melt-quenched amorphous ZnO-HfO₂-SiO₂-TeO₂ (molar ratio 14:6:5:75) was studied in r²SCAN (remark: a learned potential made the glass), where its static relative permittivity ε_r equals 18.1.
Within r²SCAN, melt-quenched amorphous HfO₂-Ta₂O₅-Lu₂O₃ (molar ratio 60.1:21:18.9) (remark: a learned potential made the glass) is found to have a static relative permittivity ε_r of 18.0.
Within r²SCAN, amorphous Si59Sr33Ca8 oxide (remark: a learned potential made the glass) is found to have a static relative permittivity ε_r of 7.82.
Within r²SCAN, melt-quenched amorphous Al₀.₇₄Mg₀.₁₈Ba₀.₀₈O₁.₁₂N₀.₁₇ (remark: a learned potential made the glass) is found to have a static relative permittivity ε_r of 9.65.
Within r²SCAN, melt-quenched amorphous Se₅₂Si₄₀S₈ (remark: a learned potential made the glass) is found to have a static relative permittivity ε_r of 6.80.
melt-quenched amorphous SiO₂-SrO-Al₂O₃ (molar ratio 55.6:37.4:7) was studied in r²SCAN (remark: a learned potential made the glass), where its static relative permittivity ε_r equals 8.16.
melt-quenched amorphous Y₂O₃-HfO₂-Al₂O₃-SiO₂ (molar ratio 21.7:40.6:18.2:19.6) was studied in r²SCAN (remark: a learned potential made the glass), where its static relative permittivity ε_r equals 13.8.
Within r²SCAN, melt-quenched amorphous SnO₂-Al₂O₃ (molar ratio 81.7:18.3) (remark: a learned potential made the glass) is found to have a static relative permittivity ε_r of 13.7.
melt-quenched amorphous La₂O₃-SrO-ZrO₂-TiO₂ (molar ratio 38.9:26.4:23.6:11.1) was studied in r²SCAN (remark: a learned potential made the glass), where its static relative permittivity ε_r equals 24.5.
Within r²SCAN, melt-quenched amorphous SiO₂-CaO-La₂O₃ (molar ratio 67.4:22.1:10.5) (remark: a learned potential made the glass) is found to have a static relative permittivity ε_r of 8.91.
Within r²SCAN, melt-quenched amorphous Te₆₂Ge₂₂In₁₆ (remark: a learned potential made the glass) is found to have a static relative permittivity ε_r of 26.1.
Within r²SCAN, melt-quenched amorphous Al₀.₆₁Mg₀.₂₃B₀.₁₆O₀.₅₉N₀.₅₃ (remark: a learned potential made the glass) is found to have a static relative permittivity ε_r of 8.91.